HSE06@PBE gives the orthorhombic GeO4Si (010) surface (Cmmm) (t_film = 12.3 Å) an ionisation energy of 9.13 eV.

r2SCAN+D3(BJ) gives a sheet of monoclinic Pt3S8Sn (P2/m) (thickness 1 layer) an ionisation energy of 6.45 eV.

HSE gives a neutral vacant In site (next to 1 In, 2 S and 1 Se) in a sheet of In2SSe (32-atom host supercell) (remark: doubtful) an ionisation energy of 6.39 eV.

DFT-LDA gives the orthorhombic CdHgSSe (100) surface (Pmn21) (t_film = 10.6 Å) an ionisation energy of 5.86 eV.

GGA-PBEsol gives a (11-20) film of Br6GeTlY (ca. 14 Å thick, in the ordered crystal's own setting) an ionisation energy of 6.42 eV.

SOGGA predicts that the orthorhombic Ag3PTe4 (100) surface (Pmn21) (t_film = 13.0 Å) has an ionisation energy of 4.45 eV.

AM05 gives the monoclinic AgF4Sc (110) surface (P21/c) (t_film = 9.7 Å) an ionisation energy of 6.42 eV.

r²SCAN predicts that the trigonal Br6CdInTl (11-20) surface (P312) (t_film = 3.5 Å) has an ionisation energy of 7.28 eV.

rev-vdW-DF2 predicts that the orthorhombic Lu2O5Zr (001) surface (Cmcm) (t_film = 10.7 Å) has an ionisation energy of 4.75 eV.

HSE gives the (10-10) surface of NiAs-type BaO (P63/mmc) (16.2 Å film) an ionisation energy of 2.38 eV. As measured, BaO (Fm-3m) has an ionisation energy of 5 eV (photoemission threshold).

r2SCAN+rVV10 gives a sheet of Br6Ca2Pb an ionisation energy of 7.37 eV.

HISS gives the trigonal Pb2SSnTe2 (11-20) surface (P3m1) (t_film = 11.0 Å) an ionisation energy of 5.00 eV.